* 4H-SiC in P63mc, Be on Si's site next to S on C's site, 4H polytype, charge +1, spin 1/2, on the hexagonal site of Si and the quasi-cubic site of C, about C1 symmetry, nucleus: C with 4 Si at 1.88 to 1.89 Å, 2.98 Å from the atom with the most spin: r2SCAN on HSE06 geometries ∫(ρ↑ − ρ↓) dV over the atom's Voronoi cell 0.050 electrons
* monoclinic hafnium dioxide, S-Ta pair (SO–TaHf), charge -1, spin 1, on the O site with 3 Hf at a mean 2.08 Å, about C1 symmetry, nucleus: Ta with 6 O at 2.14 to 2.24 Å and 1 S at 2.33 Å, part of the defect and with the most spin: DD-PBE0 on HSE06 geometries ∫(ρ↑ − ρ↓) dV over the atom's Voronoi cell 1.231 electrons
* HfZrO4 (hafnium zirconate) in Pc, #7, Sc-Ta pair (ScHf–TaHf), polar orthorhombic phase, Hf and Zr in alternate (001) planes, charge +1, spin 1/2, about C1 symmetry, nucleus: Ta with 7 O at 1.92 to 2.24 Å, part of the defect, 4.35 Å from the atom with the most spin: DD-PBE0 on HSE06 geometries ∫(ρ↑ − ρ↓) dV over the atom's Voronoi cell 0.000 electrons
* c-elemental silicon, Bi-Se pair (BiSi–SeSi), charge 0, spin 1/2, about C3v symmetry, nucleus: Si with 4 Si at 2.36 Å, 4.45 Å from the atom with the most spin, mean of 3 alike: r2SCAN on HSE06 geometries (remark: probably depends on the cell's size) ∫(ρ↑ − ρ↓) dV over the atom's Voronoi cell 0.001 electrons